Computed values

DFT-r2SCAN run on Au3Pd (I4/mmm, tetragonal) finished: zz component of the Pd electric-field-gradient tensor in its principal axis system = -0.53 ×10²¹ V/m², EFG asymmetry parameter η at the Pd site = 0.00, modulus of the palladium nuclear quadrupole coupling e²Qq/h = 8.52 MHz, highest nuclear quadrupole resonance frequency of palladium = 2.56 MHz
DFT-r2SCAN run on PdNbTiHf (P4mm, tetragonal) finished: ωp = 5.00 eV, root-mean-square Fermi velocity = 4.63 ×10⁵ m/s, ρ0λ product = 9.54 ×10⁻¹⁶ Ω m², min. plasma freq. = 3.88 eV, maximum Drude plasma frequency = 5.47 eV, ρλ product along the best axis = 7.97 ×10⁻¹⁶ Ω m²
DFT-r2SCAN run on In3Ir2Ba2 (C2/m, monoclinic) finished: enthalpy of formation = -0.44 eV atom⁻¹
DFT-r2SCAN run on WTa (Cmme, orthorhombic) finished: avg. Bader charge (Ta) = 0.24 e, avg. Bader charge (W) = -0.24 e
r²SCAN+rVV10 run on Rb2MoSe3 (C2/m) finished: Mo–Se nearest-neighbor distance = 2.37 angstrom, Rb–Se nearest-neighbor distance = 3.36 angstrom
DFT-r2SCAN run on Ti4CP2 (Pbam, orthorhombic) (remark: metallic, and in good metals electrons carry most of the heat) finished: B/G ratio = 1.77, longitudinal speed of sound = 7.94 km/s, speed of sound (transverse waves) = 4.51 km/s, mean sound speed = 5.01 km/s, Debye temp. = 615 K, minimum lattice thermal conductivity = 1.6 W/m-K
r²SCAN+U run on 2H-NiBaO3 finished: zz component of the Ba electric-field-gradient tensor in its principal axis system = 14.0 ×10²¹ V/m², EFG asymmetry parameter η at the Ba site = 0.00, modulus of the barium nuclear quadrupole coupling e²Qq/h = 79.9 MHz, highest nuclear quadrupole resonance frequency of barium = 40.0 MHz, zz component of the Ni electric-field-gradient tensor in its principal axis system = 1.49 ×10²¹ V/m², EFG asymmetry parameter η at the Ni site = 0.00
DFT-r2SCAN run on Ta4Nb2In3C3 (C2/c) finished: zz component of the Nb electric-field-gradient tensor in its principal axis system = 4.12 ×10²¹ V/m², EFG asymmetry parameter η at the Nb site = 0.11, modulus of the niobium nuclear quadrupole coupling e²Qq/h = 31.9 MHz, highest nuclear quadrupole resonance frequency of niobium = 5.31 MHz
DFT-r2SCAN run on RhNi2Mn3As3 (Amm2, orthorhombic) finished: shear elastic modulus = 49.1 GPa, modulus of elasticity in tension = 131 GPa, Poisson's ratio = 0.33, crystallographic density Dx = 7.97 g/cm³, bulk modulus = 129 GPa, universal anisotropy index (5G_V/GR + KV/KR − 6) = 0.13
DFT-r2SCAN run on fluorite-type CuAl2 (Fm-3m) finished: interband part of Im ε(ω) at a photon energy of 0.5 eV = 33, interband part of Im ε(ω) at a photon energy of 0.75 eV = 12, interband part of Im ε(ω) at a photon energy of 1 eV = 4.0, interband part of Im ε(ω) at a photon energy of 1.25 eV = 1.9, interband part of Im ε(ω) at a photon energy of 1.5 eV = 1.2, interband part of Im ε(ω) at a photon energy of 2 eV = 3.8
DFT-r2SCAN run on Pt2La5 (C2/c, monoclinic) finished: density of states at the Fermi level with spin-orbit coupling = 1.07 per eV per atom, binding energy per atom relative to free atoms (SOC included) = 5.00 eV atom⁻¹
DFT-r2SCAN run on Sn2NiTi5 (Pm, monoclinic) finished: largest local spin moment inside an integration sphere = 0.82 μB